First-principles data

We ran DD-RSH-CAM on W at an interstitial site in 4H-SiC (remark: a lower state may be missing; spin-orbit coupling matters here, and is left out; less sure for a partly filled d or f shell; a charge may not be stable; this method missed its lab check) and found that its transition level above valence band (+4/+3) is 0.28 eV and its transition level below conduction band (+4/+3) is 3.06 eV.
When an O vacancy decorated with NH near the interface of amorphous Al2O3 on amorphous InGaZnO4 (5.1 Å deep in a-Al2O3, measured from interface 1) is calculated with r2SCAN meta-GGA (remark: one site in one model; a nearby site is lower; a lower state of another sort isn't counted; a lower structure may be missing; not checked against measurements), the binding energy (positive if bound) relative to a free NH radical (charge +2 before and after) is 2.20 eV, the binding energy (positive if bound) relative to a free NH radical (Fermi level at the VBM of amorphous InGaZnO4) is 2.20 eV, the binding energy (positive if bound) relative to a free NH radical (Fermi level at mid-gap of amorphous InGaZnO4) is 3.41 eV and the binding energy (positive if bound) relative to a free NH radical (Fermi level at the CBM of amorphous InGaZnO4) is 4.92 eV.
We ran LAK on r2SCAN geometries on a Zn atom (with a share of the trapped electrons; neighbours O at 1.98, 2.01 and 2.08 Å; nearest metal Ga at 2.50 Å; 1.42 Å from the defect) at an O vacancy holding one H (charge -1; as H on metal; the missing O was bonded to 2 Ga and 1 Zn; nearest metals Zn at 1.4 Å, Ga at 1.4 Å, Ga at 2.0 Å, Zn at 3.4 Å and Zn at 3.7 Å) in amorphous InGaZnO4 (cooled at 3 K/ps) (remark: such values missed their lab check; a learned potential made the glass; it may ionize in a larger cell; metals trap two of the electrons, and in HSE06 such forms are almost never as stable as charge +1) and found that its quadrupole coupling C_Q of ⁶⁷Zn is -14.2 MHz and its field-gradient asymmetry η is 0.21.
We ran scalar-relativistic CCSD(T) on the boron–bismuth neutral-atom pair in isolation (lowest electronic state found, head-on collision, vs. center-of-mass energy) (remark: not checked against measurements; lacks spin-orbit coupling, which matters here) and found that its distance of closest approach (at 1 eV) is 1.645 Å, its distance of closest approach (at 3 eV) is 1.552 Å, its distance of closest approach (at 10 eV) is 1.376 Å, its distance of closest approach (at 30 eV) is 1.152 Å and its distance of closest approach (at 100 eV) is 0.882 Å.
We ran PBEsol ΔSCF on r2SCAN+rVV10 geometries on a surface O atom (bonded to 3 Al, and to Si of the adsorbate; 0.1 Å above the adsorbate-free surface's top heavy atom) beside the adsorbed product of the step SiMe3(NMe2) → SiMe3* + NMe2* on clean (0001)-oriented α-Al2O3 surface (surface concentration Γ = 0.73 nm⁻²) (remark: its lab check passed, but had no case like this; the product may have lower forms) and found that its core-level O 1s binding energy (from the vacuum level of the adsorbate-free surface, calibrated to one measured line) is 536.63 eV and its core-level O 1s binding-energy shift (relative to the substrate's own line) is 1.17 eV.
When an O atom (neighbours Ga at 1.84 Å (which has 4 O), Ga at 1.88 Å (5 O), In at 2.24 Å (5 O); 3.86 Å from the defect) at an O vacancy (charge +2; the missing O was bonded to 2 In and 1 Ga; nearest metals In at 2.1 Å, In at 2.7 Å, Ga at 3.0 Å, Ga at 3.1 Å and Ga at 3.2 Å) in a-In-Ga-O (cation ratio In:Ga = 1:1) is calculated with LAK with a full core hole on r2SCAN geometries (remark: such values missed their lab check; a learned potential made the glass; includes a lasting rearrangement of the glass), the shift of the onset of the O K-edge absorption (relative to the same atom without the defect) is 0.08 eV and the shift of the centroid of the O K-edge absorption (relative to the same atom without the defect) is 0.31 eV.
When the gas-phase reaction Pt(CH3)2(cod) → Pt(cod) + C2H6 (cod: 1,5-cyclooctadiene) is calculated with optB88-vdW//PBE0-D3(BJ) (remark: not checked against measurements), the reaction enthalpy at 298 K is 171.5 kJ/mol.
When an O atom (bonded to 1 In and 3 Zn; 2.96 Å from the defect) at an O vacancy holding one H (charge +1; as H on metal; the missing O was bonded to 1 In, 1 Ga and 2 Zn; nearest metals Ga at 1.7 Å, In at 2.2 Å, Zn at 2.9 Å, Zn at 3.0 Å and Zn at 3.0 Å) in amorphous oxide with a metal composition of In:Ga:Zn = 3:1:2 is calculated with r2SCAN meta-GGA (remark: such values missed their lab check; a learned potential made the glass; includes a lasting rearrangement of the glass), the quadrupole coupling C_Q of ¹⁷O is 3.44 MHz and the field-gradient asymmetry η is 0.75.